## am-InGaZnO4, O atom (bonded to 1 In, 1 Ga and 1 Zn; 3.10 Å from the defect) at an O vacancy (charge +2; the missing O was bonded to 2 In and 1 Zn; nearest metals In at 1.9 Å, In at 2.3 Å, Zn at 2.4 Å, Ga at 3.4 Å and Ga at 3.5 Å)
r2SCAN meta-GGA results
remark: not checked against measurements; a learned potential made the glass; includes a lasting rearrangement of the glass; without the cell's charged background, about 0.2 eV higher per unit of positive charge; with the core hole its sign may differ
initial-state oxygen 1s core-electron binding energy minus its mean value in the film without defects: -0.17 eV
ΔEB(O 1s, initial state) with respect to the same site in the defect-free cell: 0.33 eV